Within DFT (r2SCAN), Sc3Pt2Al (space group Immm) (-2% biaxial strain in the (001) plane) is found to have a lattice parameter a of 3.529 Å, a b lattice parameter of 4.267 Å, a cell length c of 14.75 Å, a ρ of 8.252 g/cm³, an average nearest-neighbor distance of 2.717 Å and a minimum first-shell distance around Al of 2.769 Å.

HfGeN2O (space group I4mm) was studied in DFT (r2SCAN), where its cell volume per atom equals 15.2 Å^3/atom.

Within r2SCAN+D3(BJ), NaO2Cl (space group C2/c) (+0.5% uniaxial strain along [001]) is found to have a lowest zone-centre optic mode frequency (negative when imaginary) of 81.92 cm^-1, a mean high-frequency relative permittivity of 2.598 and a long-wavelength index of refraction (isotropic average) of 1.612.

Within rVV10, TaVCSe2 (space group P3m1) (on the lattice of TaNbCSe2) is found to have a lowest zone-centre optic mode frequency (negative when imaginary) of 93.75 cm^-1.

SnSi5C6 (space group Pmm2) was studied in DFT-PBEsol (remark: doubtful), where its static dielectric constant equals 11.1.

Mg2GeO4 (space group Fd-3m) (+1.5% uniaxial strain along [001]) was studied in BLYP, where its calculated minimum vertical band gap equals 2.949 eV. Experiment gives Mg2GeO4 (spinel, Fd-3m) an optical gap of 5.1 eV (film, spectroscopic ellipsometry).

Within HISS, CsLaIn2Br6 (space group R3) (remark: without LO-TO splitting) is found to have a maximum zone-center phonon frequency (no LO-TO splitting) of 153 cm^-1.

MgScTi (space group P4/nmm) was studied in HISS, where its cell volume per atom equals 21.3 Å^3/atom.

Within DFT-PBEsol, Mg2Zn3SSe4 (space group R3m) (-1.6% biaxial strain in the (10-10) plane) is found to have a cell volume per atom of 22.7 Å^3/atom.

YCuBC (space group P4/nmm) was studied in hybrid DFT (HSE06), where its formation energy per atom equals -0.39 eV per atom.

Within DFT-PBEsol, AlNbO4 (aluminum orthoniobate) (space group F-43m) is found to have a lowest zone-centre optic mode frequency (negative when imaginary) of 45.38 cm^-1, a mean high-frequency relative permittivity of 2.314, a long-wavelength index of refraction (isotropic average) of 1.521 and a linear birefringence (e-ray index minus o-ray index) of 0.000.

Within PET-OMAD-S (machine-learned potential), ordered Mo0.25W0.75Se3 (space group R-3) is found to have a bulk modulus K of 77 GPa.

AgPt (space group P4/mmm) (1 + 1 superlattice) was studied in EAM (force field), where its cell volume per atom equals 15.3 Å^3/atom.

rutile tin(IV) oxide (+1.6% uniaxial strain along [110], other dimensions held) was studied in DFT-PBEsol, where its lowest zone-centre optic mode frequency (negative when imaginary) equals 113.7 cm^-1.

Within PET-OMAD-S (machine-learned potential), Sc2Ni2Ge (space group Immm) (remark: without LO-TO splitting) is found to have a maximum zone-center phonon frequency (no LO-TO splitting) of 271 cm^-1.

CsMgCuSe2 (space group Cmme) was studied in hybrid DFT (HSE06), where its cell volume per atom equals 29.6 Å^3/atom.

Within WC, Cs2KCuF6 double perovskite (-0.8% biaxial strain in the (111) plane) is found to have a cell volume per atom of 17.2 Å^3/atom.

InGaSTe (space group P-3m1) (-1% biaxial strain in the (0001) plane) was studied in r2SCAN+D3(BJ) (remark: doubtful: the gap is so narrow that the bands may be crossed or inverted), where its calculated band gap equals 0.13 eV.

Within r2SCAN+SOC, In5GaS8 (space group I-4) (at 6 GPa) is found to have a calculated band gap of 0.00 eV.

SnInBiSe (space group P3m1) was studied in r2SCAN+D3(BJ) (remark: doubtful: the gap is so narrow that the bands may be inverted), where its harmonic average of the effective mass of holes over crystal directions equals 0.152 m0.

HfMoS3Te (space group P3m1) was studied in DFT-PBEsol (remark: doubtful: it includes the strain energy of another functional's geometry), where its formation energy per atom equals -1.02 eV per atom.

CaLa2ZrO6 (space group R3) was studied in mBEEF (remark: doubtful), where its electron band mass equals 5.71 m0.

Na2PbGeBr6 (space group R3) (at 3 GPa) was studied in DFT (r2SCAN) (remark: without LO-TO splitting), where its maximum zone-center phonon frequency (no LO-TO splitting) equals 202 cm^-1.

Within hybrid DFT (HSE06), YLaAl4 (space group F-43m) (on the lattice of YScAl4) (remark: without LO-TO splitting) is found to have a maximum zone-center phonon frequency (no LO-TO splitting) of 427 cm^-1.